First-principles data

Compound  System  Theory  Remark  Result
H2O2/HCl(aq) oxidation of GeH3-H (Ge-H bond)  extra explicit H2O: 3, etchant: 1 M and preassociated, oxidation: single-step  LC-ωPBE-D3(BJ)/SMD//B3LYP-D4  this method missed its lab check; the change with temperature is unreliable; B3LYP-D4 and ωB97M-V disagree, so the saddle may be misplaced; ωB97M-V's barriers for Ge and SiGe are far above those from measured etch rates  decadic logarithm of the Eyring–Polanyi rate per bond in s⁻¹ at 80 °C with the pre-formed etchant complex at 1 mol dm⁻³ -10.9
aqueous cleavage of the Si-O bond of Si(OH)2-O in the ring Si(OH)2O(SiH2O)2 (a cluster model of strained SiO2) by two HF  extra explicit H2O: 3, etchant: 1 mol/L, preassociated, mechanism: associative  ωB97M-V/SMD//B3LYP-D4  this method missed its lab check  relative electronic energy of the pre-reactive complex (separated reactants set to zero) -36.1 kJ/mol; electronic energy of the first transition state (Si-F bond formation) relative to the separated reactants -14.1 kJ/mol; relative electronic energy of the adduct intermediate (separated reactants set to zero) -25.9 kJ/mol; electronic energy at the second saddle point (breaking Si···O bond, 3 transfers of H) with the separated reactants taken as zero -11.5 kJ/mol; electronic energy of the product complex relative to the isolated reactants -65.9 kJ/mol
monoclinic gallium oxide  V_O-V_O pair, charge +1, spin 1/2, on the O site with 3 Ga at a mean 1.91 Å and the O site with 3 Ga at a mean 1.87 Å, about C1 symmetry, nucleus: Ga with 4 O at 1.83 to 1.91 Å, 5.79 Å from the atom with the most spin  PBEsol on HSE06 geometries  this charge is never the stable one  CQ(⁶⁹Ga) 21.9 MHz; ∫(ρ↑ − ρ↓) dV over the atom's Voronoi cell 0.006 electrons
BCl3 adsorbed on the clean IrO2(110) surface  non-dissociative adsorption, θ = 0.83 nm⁻²  r²SCAN+rVV10  the thin slab distorts; at best metastable, as a reacted form is lower in r2SCAN+rVV10  slab deformation energy 0.90 eV; E_def(adsorbate) 1.96 eV; interaction energy of the deformed adsorbate and surface -5.23 eV; ΔEc,nl on adsorption (nonlocal dispersion term) -0.54 eV; ΔZPE of adsorption 0.04 eV; highest harmonic wavenumber of the adsorbate 893 1/cm